Computed values

Within rev-vdW-DF2, the band of the symmetric Al-O stretch of OH bonded to Al (mixed with the Al-O stretch of O bonded to Al and Si; bend of OH bonded to Al; one mode per cell) at the reacting site before the step Al-O-H* + Hf(NMe2)4 → Al-O-Hf(NMe2)3* + HNMe2 (earlier: AlMe3 monomer binds at O-H and loses Me as CH4, then H2O replaces the grafted group's Me with OH, releasing CH4 (twice)) on OH-terminated α-cristobalite SiO2(101) with 4.9 single Si-OH groups per nm² (A_cell = 1.6 nm²) (remark: not checked against measurements; less sure, as it couples to atoms that were held) is found to have a per-cell infrared absorption intensity for light polarized normal to the surface of 33 km/mol. Within r2SCAN+rVV10, the band of the rock of NH2 bonded to Si (3 modes per cell) at the reacting site before the step N-H* + Si(nPr)Cl3 → N-Si(nPr)Cl2* + HCl on β-Si3N4(0001) with 6.0 NH2 and 6.0 NH per nm² (1.5 nm² cell) (remark: not checked against measurements) is found to have a per-cell infrared absorption intensity for light polarized normal to the surface of 3.6 km/mol. The band of the wag of NH2 bonded to Si (the lower in wavenumber of 2 such; one mode per cell) at the reacting site after the step N-H* + MoO2Cl2 → N-MoO2Cl* + HCl on (NH2 + H)/Si(100)-(2×1) with one pair on every dimer and all pairs oriented alike along the row (A_cell = 1.2 nm²) was studied in r2SCAN+rVV10 (remark: not checked against measurements; the product may have lower forms), where its per-cell infrared absorption intensity for light polarized normal to the surface equals 52 km/mol.